{"formula": "Zr2IrGa8", "sg": "P4/mmm", "xc": "r2SCAN", "ε′(633 nm)": -1.2, "imaginary part of the dielectric constant at a wavelength of 633 nm": 20}
{"formula": "GdRu2Ge2", "sg": "#139", "xc": "r2SCAN", "DOS at E_F [per eV per atom]": 0.48}
{"formula": "Zr3RhIrAuZn3", "sg": "#174", "xc": "r2SCAN", "zirconium electric field gradient (V_zz) [×10²¹ V/m²]": 4.75, "zirconium electric field gradient (EFG) asymmetry parameter": 0.49, "Zr NQCC (absolute value) [MHz]": 20.2, "highest zero-field quadrupole resonance frequency of the Zr nuclei [MHz]": 5.82, "rhodium electric field gradient (V_zz) [×10²¹ V/m²]": 13.0, "rhodium electric field gradient (EFG) asymmetry parameter": 0.00}
{"formula": "RhPd2Be3", "sg": "#123", "xc": "r2SCAN", "Fermi-level DOS projected onto Rh 4d orbitals (per eV per Rh atom)": 0.16, "Fermi-level DOS projected onto Pd 4d orbitals (per eV per Pd atom)": 0.094}
{"formula": "TiNi2ZnAl4", "sg": "#139", "xc": "r2SCAN", "free-carrier plasma frequency [eV]": 3.90, "rms electron group velocity at E_F [×10⁵ m/s]": 3.93, "ρ_0 × λ [×10⁻¹⁶ Ω m²]": 14.1, "smallest principal plasma frequency [eV]": 3.33, "ω_p,max [eV]": 4.15, "ρ_0λ along the best axis [×10⁻¹⁶ Ω m²]": 12.1}
{"formula": "Na2RuO3", "sg": "#15", "xc": "r2SCAN", "max. atomic-sphere spin moment m_s [μB]": 1.12}
{"formula": "Er2RuIn", "sg": "#123", "xc": "r2SCAN", "ħω_p (intraband, unscreened) [eV]": 4.56, "minimum principal-axis bare plasma energy ħω_p,min [eV]": 4.15, "lowest-energy plasmon [eV]": 12.88, "solar-weighted absorptance of an optically thick sample [%]": 45, "luminous transmittance T_lum for a 10 nm thin film [%]": 27, "spectral extent of optical hyperbolicity [eV]": 0.00}
{"formula": "Rb2LaPmSe4", "sg": "P2/m", "xc": "r2SCAN+rVV10", "formation energy [eV/atom]": -2.06}
{"formula": "La3Pd4", "sg": "#63", "xc": "r2SCAN", "free-carrier plasma frequency [eV]": 2.79, "rms electron group velocity at E_F [×10⁵ m/s]": 3.32, "ρ_0 × λ [×10⁻¹⁶ Ω m²]": 22.7, "smallest principal plasma frequency [eV]": 2.46, "ω_p,max [eV]": 3.00, "ρ_0λ along the best axis [×10⁻¹⁶ Ω m²]": 20.0}
{"formula": "NiCrTe4", "sg": "#12", "xc": "r2SCAN+rVV10", "ρλ along the worst axis [×10⁻¹⁶ Ω m²]": 45.7}
{"formula": "Ag2Zn3Ga3", "sg": "#12", "xc": "r2SCAN", "4p-projected electron count per Ga site in the occupied bands": 2.7, "centroid of the occupied Ga 4p PDOS (E_F = 0) [eV]": -3.97}
{"formula": "PdPt6Sb2", "sg": "#71", "xc": "r2SCAN", "DOS at E_F with SOC [per eV per atom]": 0.59}